Simulation summary

According to HSE06, a (10-10) film of Fe3Al (about 9 Å thick ({10-10} on the underlying hexagonal axes), with Ru for the outermost Fe) has a total magnetic moment per atom of 1.92 μB/atom.